r2SCAN with half a core hole predicts that an O atom (of a hydroxyl; neighbours Ga at 1.89 Å (which has 5 O), In at 2.27 Å (6 O), Ga at 2.31 Å (5 O); H at 1.002 Å; 1.0 Å from the defect) at interstitial H (charge +1; as a hydroxyl; nearest metals Ga at 2.5 Å, Ga at 2.6 Å, Ga at 2.7 Å, In at 2.8 Å and Zn at 2.8 Å) in amorphous InGaZnO4 quenched at 270 K/ps (1 eV line broadening, absolute energy scale set by the measured peak of ZnO) (remark: not checked against measurements; a learned potential made the glass) has an O K-edge XAS peak cross-section (1st of 2 peaks) of 0.94 Mb and an O K-edge absorption cross section at the 2nd of 2 peaks of 1.69 Mb. LAK with a full core hole on r2SCAN geometries predicts that an O atom (neighbours Ga at 2.04 Å (which has 6 O), In at 2.12 Å (5 O), In at 2.19 Å (6 O), In at 2.26 Å (7 O)) in In-Ga-O in the amorphous phase (In:Ga at. ratio 2:1) (melt-quench model no. 2, without defects, 1 eV smearing, energy calibration from the experimental ZnO peak position) (remark: not checked against measurements; a learned potential made the glass) has an O K-edge XAS peak cross-section (1st of 3 peaks) of 1.25 Mb, an O K-edge absorption cross section at the 2nd of 3 peaks of 0.70 Mb and an O K-edge XANES intensity at the top of peak 3 of 3 (as a cross section) of 0.65 Mb. r2SCAN with half a core hole predicts that an O atom (neighbours Ga at 1.82 Å (which has 4 O), Ga at 1.86 Å (4 O), Zn at 1.98 Å (4 O)) in amorphous indium gallium zinc oxide with an atomic ratio of In:Ga:Zn = 1:1:2 (melt-quench model no. 8, without defects, 1 eV smearing, energy calibration from the experimental ZnO peak position) (remark: not checked against measurements; a learned potential made the glass) has an O K-edge XAS cross section at the maximum of the sole peak of 1.31 Mb. r2SCAN with half a core hole gives the mean spectrum of 8 random O atoms in amorphous indium gallium zinc oxide with an atomic ratio of In:Ga:Zn = 3:2:1 (melt-quench model no. 3, without defects, 1 eV smearing, energy calibration from the experimental ZnO peak position) (remark: not checked against measurements; a learned potential made the glass) an O K-edge XAS peak cross-section (1st of 2 peaks) of 0.89 Mb and an O K-edge absorption cross section at the 2nd of 2 peaks of 0.96 Mb. r2SCAN with a full core hole gives an O atom (neighbours Ga at 1.85 Å (which has 4 O), Ga at 1.90 Å (5 O), In at 2.11 Å (5 O); 2.6 Å from the defect) at an O vacancy (charge +2; the missing O was bonded to 3 Ga; nearest metals Ga at 1.8 Å, Ga at 2.1 Å, Ga at 2.8 Å, In at 3.1 Å and Ga at 3.5 Å) in In-Ga-O in the amorphous phase (In:Ga at. ratio 1:2) (1 eV line broadening, absolute energy scale set by the measured peak of ZnO) (remark: not checked against measurements; a learned potential made the glass) an O K-edge XAS peak cross-section (1st of 2 peaks) of 1.51 Mb and an O K-edge absorption cross section at the 2nd of 2 peaks of 0.70 Mb. r2SCAN with a full core hole gives an O atom (neighbours Ga at 1.82 Å (which has 4 O), Ga at 1.87 Å (5 O), Ga at 2.03 Å (5 O); 2.81 Å from the defect) at an O vacancy (charge 0; the missing O was bonded to 1 In and 2 Ga; nearest metals Ga at 1.8 Å, In at 1.8 Å, Ga at 2.6 Å, Ga at 3.3 Å and Ga at 3.3 Å) in amorphous indium gallium zinc oxide with an atomic ratio of In:Ga:Zn = 1:4:1 (1 eV line broadening, absolute energy scale set by the measured peak of ZnO) (remark: not checked against measurements; a learned potential made the glass) an O K-edge XAS peak cross-section (1st of 3 peaks) of 1.03 Mb, an O K-edge absorption cross section at the 2nd of 3 peaks of 1.09 Mb and an O K-edge XANES intensity at the top of peak 3 of 3 (as a cross section) of 0.73 Mb. r2SCAN with half a core hole predicts that an O atom (neighbours Zn at 1.89 Å (which has 4 O), Zn at 1.91 Å (4 O), Zn at 2.01 Å (4 O), Zn at 2.03 Å (4 O)) in Ga-Zn-O in the amorphous phase (Ga:Zn at. ratio 1:1) (melt-quench model no. 3, without defects, 1 eV smearing, energy calibration from the experimental ZnO peak position) (remark: not checked against measurements; a learned potential made the glass) has an O K-edge XAS peak cross-section (1st of 2 peaks) of 0.65 Mb and an O K-edge absorption cross section at the 2nd of 2 peaks of 1.32 Mb. r2SCAN with half a core hole gives an O atom (neighbours Zn at 1.93 Å (which has 4 O), Zn at 2.03 Å (4 O), Zn at 2.05 Å (4 O), In at 2.22 Å (6 O)) in In-Zn-O in the amorphous phase (In:Zn at. ratio 2:1) (melt-quench model no. 1, without defects, 1 eV smearing, energy calibration from the experimental ZnO peak position) (remark: not checked against measurements; a learned potential made the glass) an O K-edge XAS peak cross-section (1st of 3 peaks) of 1.25 Mb, an O K-edge absorption cross section at the 2nd of 3 peaks of 0.61 Mb and an O K-edge XANES intensity at the top of peak 3 of 3 (as a cross section) of 0.47 Mb. LAK with a full core hole on r2SCAN geometries gives an O atom (neighbours In at 2.07 Å (which has 5 O), In at 2.10 Å (6 O), In at 2.17 Å (6 O)) in amorphous In-Ga-Zn oxide (In:Ga:Zn = 4:2:3) (defect-free, quenched sample 5, 1 eV broadening, energy scale calibrated to ZnO's measured peak) (remark: not checked against measurements; a learned potential made the glass) an O K-edge XAS peak cross-section (1st of 2 peaks) of 0.93 Mb and an O K-edge absorption cross section at the 2nd of 2 peaks of 0.83 Mb. LAK with a full core hole on r2SCAN geometries gives an O atom (neighbours Zn at 1.94 Å (which has 5 O), Zn at 1.94 Å (4 O), In at 2.15 Å (6 O), In at 2.28 Å (5 O)) in amorphous indium gallium zinc oxide with an atomic ratio of In:Ga:Zn = 2:1:3 (melt-quench model no. 4, without defects, 1 eV smearing, energy calibration from the experimental ZnO peak position) (remark: not checked against measurements; a learned potential made the glass) an O K-edge XAS peak cross-section (1st of 2 peaks) of 0.76 Mb and an O K-edge absorption cross section at the 2nd of 2 peaks of 0.87 Mb. r2SCAN with a full core hole predicts that an O atom (neighbours Ga at 1.81 Å (which has 4 O), Ga at 1.86 Å (4 O), Ga at 2.11 Å (5 O)) in In-Ga-O in the amorphous phase (In:Ga at. ratio 1:5) (melt-quench model no. 6, without defects, 1 eV smearing, energy calibration from the experimental ZnO peak position) (remark: not checked against measurements; a learned potential made the glass) has an O K-edge XAS peak cross-section (1st of 3 peaks) of 1.11 Mb, an O K-edge absorption cross section at the 2nd of 3 peaks of 0.90 Mb and an O K-edge XANES intensity at the top of peak 3 of 3 (as a cross section) of 0.46 Mb. r2SCAN with half a core hole predicts that an O atom (neighbours Ga at 1.92 Å (which has 4 O), Ga at 2.00 Å (5 O), In at 2.32 Å (6 O), In at 2.34 Å (6 O); 2.5 Å from the defect) at an O vacancy (charge +2; the missing O was bonded to 3 In and 1 Ga; nearest metals In at 2.0 Å, In at 2.0 Å, Ga at 2.2 Å, In at 2.6 Å and Ga at 3.7 Å) in amorphous In-Ga oxide (In:Ga = 3:1) (1 eV broadening, energy scale calibrated to ZnO's measured peak) (remark: not checked against measurements; a learned potential made the glass) has an O K-edge XAS peak cross-section (1st of 2 peaks) of 1.31 Mb and an O K-edge absorption cross section at the 2nd of 2 peaks of 1.00 Mb. r2SCAN with a full core hole gives an O atom (neighbours Zn at 1.82 Å (which has 3 O), In at 2.09 Å (5 O), In at 2.10 Å (5 O)) in amorphous indium gallium zinc oxide with an atomic ratio of In:Ga:Zn = 5:1:6 (melt-quench model no. 5, without defects, 1 eV smearing, energy calibration from the experimental ZnO peak position) (remark: not checked against measurements; a learned potential made the glass) an O K-edge XAS peak cross-section (1st of 3 peaks) of 1.06 Mb, an O K-edge absorption cross section at the 2nd of 3 peaks of 0.60 Mb and an O K-edge XANES intensity at the top of peak 3 of 3 (as a cross section) of 0.46 Mb. LAK with a full core hole on r2SCAN geometries gives an O atom (neighbours Zn at 2.02 Å (which has 4 O), In at 2.10 Å (5 O), In at 2.17 Å (5 O), Zn at 2.39 Å (5 O)) in amorphous indium gallium zinc oxide with an atomic ratio of In:Ga:Zn = 3:1:2 (melt-quench model no. 5, without defects, 1 eV smearing, energy calibration from the experimental ZnO peak position) (remark: not checked against measurements; a learned potential made the glass) an O K-edge XAS peak cross-section (1st of 3 peaks) of 0.71 Mb, an O K-edge absorption cross section at the 2nd of 3 peaks of 0.82 Mb and an O K-edge XANES intensity at the top of peak 3 of 3 (as a cross section) of 0.44 Mb. r2SCAN with a full core hole gives an O atom (neighbours Zn at 1.92 Å (which has 3 O), Zn at 1.98 Å (4 O), Zn at 1.99 Å (4 O), Zn at 2.04 Å (4 O)) in Ga-Zn-O in the amorphous phase (Ga:Zn at. ratio 1:2) (melt-quench model no. 7, without defects, 1 eV smearing, energy calibration from the experimental ZnO peak position) (remark: not checked against measurements; a learned potential made the glass) an O K-edge XAS peak cross-section (1st of 3 peaks) of 1.29 Mb, an O K-edge absorption cross section at the 2nd of 3 peaks of 0.55 Mb and an O K-edge XANES intensity at the top of peak 3 of 3 (as a cross section) of 0.57 Mb. LAK with a full core hole on r2SCAN geometries predicts that an O atom (neighbours Zn at 1.91 Å (which has 4 O), Zn at 2.04 Å (5 O), In at 2.11 Å (5 O), In at 2.24 Å (6 O)) in amorphous In-Ga-Zn oxide (In:Ga:Zn = 3:1:1) (defect-free, quenched sample 8, 1 eV broadening, energy scale calibrated to ZnO's measured peak) (remark: not checked against measurements; a learned potential made the glass) has an O K-edge XAS peak cross-section (1st of 2 peaks) of 1.05 Mb and an O K-edge absorption cross section at the 2nd of 2 peaks of 0.61 Mb.